Task: estimate the r²SCAN+rVV10 result for a shorted metal-ferroelectric-metal structure of Pca2_1 HfO₂(001) with Ti-terminated TiN(111) as top and bottom electrodes (8 cation planes thick, rock-salt TiN strained to fit the film, abrupt single-domain model, polarization counted from cubic fluorite, with 1/2 O removed and 1/2 N added for each outermost cation at its top interface, polarized away from the top interface) (remark: not checked against measurements).
Answer: out-of-plane zero-field polarization of the structure in the film's middle (counted from cubic fluorite) 52.1 μC/cm², electric displacement field in the film's middle 51.5 μC/cm², out-of-plane strain in the film's middle (relative to the bulk at the same in-plane lattice) -0.1 % and mean out-of-plane polar cation-anion offset in the bulk 0.29 Å

Q: What does r²SCAN+rVV10 give for a short-circuited Rh(111)/Hf₀.₅Zr₀.₅O₂(111)/Rh(111) capacitor with the film in the ferroelectric Pca2_1 phase (6 cation planes thick, ordered alloy, fcc Rh strained to fit the film, abrupt single-domain model, polarization counted from cubic fluorite, with 1/2 H added for each outermost cation at its top interface, polarized toward the top interface) (remark: not checked against measurements)?
A: The out-of-plane zero-field polarization of the structure in the film's middle (counted from cubic fluorite) is 33.7 μC/cm², the electric displacement field in the film's middle is 34.1 μC/cm², the out-of-plane strain in the film's middle (relative to the bulk at the same in-plane lattice) is 0.0 % and the mean out-of-plane polar cation-anion offset in the bulk is 0.17 Å.

Q: What does r²SCAN+rVV10 give for a shorted capacitor of polar (Pca21) Hf0.5Zr0.5O2 (111) between Ru(0001) electrodes (6 cation planes thick, ordered alloy, hcp Ru strained to fit the film, abrupt single-domain model, polarization counted from cubic fluorite, with Zr in place of all the outermost cations at its top interface, polarized away from the top interface) (remark: not checked against measurements)?
A: The out-of-plane zero-field polarization of the structure in the film's middle (counted from cubic fluorite) is 34.8 μC/cm², the electric displacement field in the film's middle is 35.5 μC/cm², the out-of-plane strain in the film's middle (relative to the bulk at the same in-plane lattice) is 0.0 % and the mean out-of-plane polar cation-anion offset in the bulk is 0.17 Å.

Task: estimate the r²SCAN+rVV10 result for a shorted capacitor of polar (Pca21) Hf0.5Zr0.5O2 (001) between O-ended IrO2(100) electrodes (8 cation planes thick, ordered alloy, rutile IrO2 strained to fit the film, abrupt single-domain model, polarization counted from cubic fluorite, with 1/2 O removed and 1/2 F added for each outermost cation at its top interface, polarized away from the top interface) (remark: not checked against measurements).
Answer: out-of-plane zero-field polarization of the structure in the film's middle (counted from cubic fluorite) 40.4 μC/cm², electric displacement field in the film's middle 37.1 μC/cm², out-of-plane strain in the film's middle (relative to the bulk at the same in-plane lattice) 0.3 % and mean out-of-plane polar cation-anion offset in the bulk 0.29 Å

Task: estimate the r²SCAN+rVV10 result for an orthorhombic (Pca2_1) Hf₀.₅Zr₀.₅O₂(001) ferroelectric capacitor with Ti(0001) electrodes at zero bias (8-cation-layer ordered-alloy film, hcp Ti coherently strained to it, single domain, atomically abrupt interfaces, cubic fluorite as the polarization reference) (remark: not checked against measurements; the film became distorted at an interface).
Answer: out-of-plane zero-field polarization of the structure in the film's middle (counted from cubic fluorite) 50.4 μC/cm², electric displacement field in the film's middle 49.1 μC/cm², out-of-plane strain in the film's middle (relative to the bulk at the same in-plane lattice) 0.2 % and mean out-of-plane polar cation-anion offset in the bulk 0.29 Å

Task: estimate the r²SCAN+rVV10 result for an orthorhombic (Pca2_1) Hf₀.₅Zr₀.₅O₂(001) ferroelectric capacitor with W(110) electrodes at zero bias (film 8 cation planes thick, ordered alloying, bcc W at the film's in-plane lattice constant, sharp monodomain, cubic fluorite reference for P, Ta monolayer substituting the top electrode's film-side first plane, polarization pointing from the bottom interface toward the top) (remark: not checked against measurements).
Answer: out-of-plane zero-field polarization of the structure in the film's middle (counted from cubic fluorite) 53.5 μC/cm², electric displacement field in the film's middle 53.3 μC/cm², out-of-plane strain in the film's middle (relative to the bulk at the same in-plane lattice) -0.1 % and mean out-of-plane polar cation-anion offset in the bulk 0.29 Å

Task: estimate the r²SCAN+rVV10 result for a shorted capacitor of wurtzite Al0.67Sc0.33N (0001) on Al(111) and under Ru(0001) (8 cation planes thick, ordered alloy with zigzag chains of the rarer cation, fcc Al and hcp Ru strained to fit the film, abrupt single-domain model, polarized toward the top interface) (remark: not checked against measurements; an electrode reconstructed).
Answer: out-of-plane zero-field polarization of the structure in the film's middle (counted from the layered hexagonal structure) 111.1 μC/cm², electric displacement field in the film's middle 113.3 μC/cm² and out-of-plane strain in the film's middle (relative to the bulk at the same in-plane lattice) 0.5 %

Task: estimate the r²SCAN+rVV10 result for FE KNbO₃ (tetragonal, P4mm, (001) orientation) between the Ru-terminated faces of two RuAl(001) electrodes shorted together (16 cation planes thick, ending in NbO₂ below and KO above, CsCl-type RuAl strained to fit the film, abrupt single-domain model, polarized away from the top interface) (remark: not checked against measurements; the electrode is strained by up to 5.8%; carriers spilled into the film in r2SCAN+rVV10, so barriers and fields reflect a pinned band edge, not the interface).
Answer: out-of-plane zero-field polarization of the structure in the film's middle 32.0 μC/cm²